Computed values

## Ba3SnS4 (space group Pmm2), at 4 GPa
HSE12s+SOC results
computed band gap: 1.23 eV

## Cd2Pb2STe3 (space group P3m1)
vdW-DF3-opt1 results
volume: 36.8 Å³ per atom

## NiAs-type BaO (space group P63/mmc), started as P63/mmc
DFT (LDA) results
computed band gap: 2.35 eV
experiment: BaO (phase not stated): band gap 3.98 eV (2 K, direct, at X)

## NSe (space group C2/c), at 2 GPa
r2SCAN+D3(BJ) results
longest distance from N to its first shell of neighbours: 1.791 Å
change in volume: -9.556 %

## strontium scandium niobium oxide (Sr2ScNbO6) (space group C2/m), [001]–[010] shear strain: +2.4%
DFT-r2SCAN results
static dielectric constant: 40.0

## lithium calcium phosphide (Li4CaP2) (space group R-3m)
DFT-r2SCAN results
mean electron effective mass: 0.45 electron masses

## half-Heusler ZrCoAs
DFT-r2SCAN results
remark: without LO-TO splitting
highest zone-center phonon frequency: 253 cm⁻¹

## beryllium copper chloride (BeCu2Cl4) (space group I-42m), under an applied pressure of 8 GPa
DFT-PBEsol results
lowest optical phonon at the zone centre (negative if imaginary): 58.69 cm⁻¹

## AgCuGa2S2Te2 (space group C2)
DFT-r2SCAN results
lowest optical phonon at the zone centre (negative if imaginary): 33.42 cm⁻¹

## sodium bismuth fluoride (NaBiF4) (space group P4/mmm)
SevenNet-l3i5 (machine-learned potential) results
volume: 14.6 Å³ per atom

## Co-Ni-Al compound Co2NiAl3 (space group C2/m)
HISS+SOC results
computed band gap: 0.00 eV

## InAl4P3As2 (space group Imm2)
DFT-HSE06 results
lattice constant a: 3.987 Å
lattice constant b: 19.93 Å
lattice constant c: 5.642 Å
density: 3.449 g/cm³
mean distance to the nearest neighbour: 2.400 Å

## AlBN2 (space group P-4m2), [100]–[001] shear strain: +2.25%
DFT-HSE06 results
computed band gap: 4.44 eV

## BaSrZnGe (space group Amm2)
DFT-HSE06 results
density of states within about 0.2 eV of the Fermi level: 0.456 states/eV per atom
mean Fermi velocity: 2.286 10⁵ m/s
shear modulus (Hill average): 16.81 GPa
Young's modulus (Hill average): 41.47 GPa
Poisson's ratio (Hill average): 0.234
longitudinal speed of sound in a polycrystal: 3.264 km/s

## La-Y-Pd compound LaYPd2 (space group P4/mmm)
DFT-PBEsol results
density of states within about 0.2 eV of the Fermi level: 0.858 states/eV per atom
mean Fermi velocity: 4.501 10⁵ m/s
shear modulus (Hill average): 22.77 GPa
Young's modulus (Hill average): 62.82 GPa
elastic constant C11: 120.0 GPa
elastic constant C12: 67.66 GPa

## kesterite Ag2ZnGeS4
PET-MAD-S 1.6 (machine-learned potential) results
lowest optical phonon at the zone centre (negative if imaginary): 31.23 cm⁻¹